DFT results

Compound  Symmetry  Case  Method  Remark  Result
güggenite (MgCu2O3)  -  sodium dopant on a copper site (Na_{Cu}), 12.5% Na doping  BEEF-vdW  -  N(E) within ~0.4 eV of E_F 0.362 states/eV per atom
La4InCl5  No. 2  neutral lanthanum monovacancy (V_{La}) (next to 4 Cl and 2 In), supercell size: 30 atoms  PBEsol  -  N(E) within ~0.4 eV of E_F 0.531 states/eV per atom
L12 Fe3Pt  Pm-3m  Zn substituting for Pt, 11.1% Zn  HISS  doubtful: the cells may be in different spin or electronic states, so their differences needn't come from the stated change  N(E) within ~0.4 eV of E_F 0.310 states/eV per atom; DOS spin polarization near E_F -49.84 %; net spin magnetization integrated over the cell 87.58 Bohr magnetons; maximum local spin moment 3.335 Bohr magnetons
MgCu2Zn10  No. 2  cobalt dopant on a copper site (Co_{Cu}) (site 2 of 2), 1 of 4 replaced  BEEF-vdW  -  N(E) within ~0.4 eV of E_F 0.312 states/eV per atom
Hf2Zr2Ti3N7  R3m  -  HISS  -  N(E) within ~0.4 eV of E_F 0.292 states/eV per atom
hexagonal close-packed palladium  -  -  PBEsol  doubtful  N(E) within ~0.4 eV of E_F 1.911 states/eV per atom
Au7In3  No. 165  -  revTPSS  -  N(E) within ~0.4 eV of E_F 0.246 states/eV per atom
RuNi4Al5  No. 83  neutral aluminum monovacancy (V_{Al}) (8-fold site), supercell size: 30 atoms  HSEsol  -  N(E) within ~0.4 eV of E_F 0.338 states/eV per atom